* Pb(N₃)Cl (No. 11): r2SCAN + spin-orbit coupling r²SCAN energy gap with spin-orbit interaction 2.60 eV
* RbNaMoS₄ (No. 11): r2SCAN + spin-orbit coupling r²SCAN energy gap with spin-orbit interaction 1.59 eV
* Ge₂OBr₂ (No. 12): r2SCAN + spin-orbit coupling r²SCAN energy gap with spin-orbit interaction 2.82 eV
* K₂MgBeAs₂ (No. 72): r2SCAN + spin-orbit coupling r²SCAN energy gap with spin-orbit interaction 1.75 eV
* Mg₃MoN₄ (No. 31): r2SCAN + spin-orbit coupling r²SCAN energy gap with spin-orbit interaction 3.44 eV
* Ge2As2O7 (P-1): r2SCAN + spin-orbit coupling r²SCAN energy gap with spin-orbit interaction 4.34 eV
* C₁₈H₂₂N₄O₄ (No. 2): r2SCAN + spin-orbit coupling r²SCAN energy gap with spin-orbit interaction 2.00 eV
* RbMg4Sb3 (P4/mmm): r2SCAN + spin-orbit coupling r²SCAN energy gap with spin-orbit interaction 1.03 eV
* Pb(XeF₂)₃(PF₆)₂ (No. 12): r2SCAN + spin-orbit coupling r²SCAN energy gap with spin-orbit interaction 3.23 eV
* Ag2B4O7 (P-1): r2SCAN + spin-orbit coupling r²SCAN energy gap with spin-orbit interaction 2.58 eV
* TlGeSbO₄ (No. 11): r2SCAN + spin-orbit coupling r²SCAN energy gap with spin-orbit interaction 3.02 eV
* LaAgO₂ (No. 166): r2SCAN + spin-orbit coupling r²SCAN energy gap with spin-orbit interaction 3.21 eV
* LaAgSnSe₃ (No. 63): r2SCAN + spin-orbit coupling r²SCAN energy gap with spin-orbit interaction 1.33 eV
* Cs₂CePd₃F₁₂ (No. 166): r2SCAN + spin-orbit coupling r²SCAN energy gap with spin-orbit interaction 1.21 eV
* Rb₂Ag₂MgBr₆ (No. 12): r2SCAN + spin-orbit coupling r²SCAN energy gap with spin-orbit interaction 2.56 eV
* CdPdTeO6 (P-31c): r2SCAN + spin-orbit coupling r²SCAN energy gap with spin-orbit interaction 2.03 eV
* MgNbOsGa (No. 216): r2SCAN + spin-orbit coupling r²SCAN energy gap with spin-orbit interaction 0.53 eV
* GaAsS₄ (No. 14): r2SCAN + spin-orbit coupling r²SCAN energy gap with spin-orbit interaction 2.00 eV
* NaLi3TiS4 (P-43m): r2SCAN + spin-orbit coupling r²SCAN energy gap with spin-orbit interaction 2.97 eV
* Ba₂ZnSbP (No. 11): r2SCAN + spin-orbit coupling r²SCAN energy gap with spin-orbit interaction 0.64 eV
* ScRhF₆ (No. 148): r2SCAN + spin-orbit coupling r²SCAN energy gap with spin-orbit interaction 2.29 eV
* Cs₂SeBr₄ (No. 139): r2SCAN + spin-orbit coupling r²SCAN energy gap with spin-orbit interaction 2.09 eV
* NaBaSb (No. 189): r2SCAN + spin-orbit coupling r²SCAN energy gap with spin-orbit interaction 1.05 eV
* C₈H₆O₄ (No. 14): r2SCAN + spin-orbit coupling r²SCAN energy gap with spin-orbit interaction 2.82 eV
* C₁₁H₁₀Cl₄N₂Pd (No. 2): r2SCAN + spin-orbit coupling r²SCAN energy gap with spin-orbit interaction 2.50 eV
* beta-yttrium tetrahydroborate: r2SCAN + spin-orbit coupling r²SCAN energy gap with spin-orbit interaction 5.05 eV
* Fr₂TeS₂ (No. 36): r2SCAN + spin-orbit coupling r²SCAN energy gap with spin-orbit interaction 1.51 eV
* FrGa(SeO4)2 (C2/m): r2SCAN + spin-orbit coupling r²SCAN energy gap with spin-orbit interaction 3.74 eV
* Sr₃WN₄ (No. 15): r2SCAN + spin-orbit coupling r²SCAN energy gap with spin-orbit interaction 2.40 eV
* Y2ZrSe5 (Pnma): r2SCAN + spin-orbit coupling r²SCAN energy gap with spin-orbit interaction 1.16 eV
* C₁₈H₉F₄NO₂ (No. 2): r2SCAN + spin-orbit coupling r²SCAN energy gap with spin-orbit interaction 1.89 eV
* Cu₆SnWSe₈ (No. 216): r2SCAN + spin-orbit coupling r²SCAN energy gap with spin-orbit interaction 0.35 eV